Compound  Symmetry  Case  Theory  Remark  Result
Zr$_{2}$SeTe$_{3}$  P3m1  neutral tellurium monovacancy (site 1 of 3), 24-atom simulation cell  LDA  -  density of states N(E) averaged over approximately E$_{F}$ ± 0.4 eV 0.529 states/eV per atom
CsRbNaScF$_{6}$  F$\bar{4}$3m  -  r²SCAN  doubtful: it includes the strain energy of another functional's geometry  ΔH$_{mix}$ relative to Rb$_{2}$NaScF$_{6}$ (Fm$\bar{3}$m) and Cs$_{2}$NaScF$_{6}$ (Fm$\bar{3}$m) 3.988 meV atom⁻¹
rutile tungsten dioxide  -  (001) face, t$_{film}$ = 5.3 Å  PBE  doubtful: it includes the strain energy of another functional's geometry  surface energy σ 1.22 J/m²
Mg$_{2}$AgAu  Fm$\bar{3}$m  -  PW91  -  atomic volume 18.1 Å³ per atom
NaBi  P4/mmm  (101) face, t$_{film}$ = 11.3 Å  r²SCAN+rVV10  -  vacuum work function 3.51 eV
manganese phosphorus trisulfide  C2/m  neutral manganese monovacancy, 30-atom simulation cell  r²SCAN  -  total magnetic moment per cell 3 μ_B; largest local spin magnetic moment μ$_{spin}$ 4.364 μ_B
Ru$_{3}$Ga  P6$_{3}$/mmc  (0001) face, t$_{film}$ = 4.3 Å  PET-OMAD-S (machine-learned potential)  -  surface energy σ 1.94 J/m²
TaNbCoAl  F-43m  Mn substituting for Nb, 1 in 8  LAK  doubtful: it includes the strain energy of another functional's geometry  ΔE$_{sub}$ -0.55 eV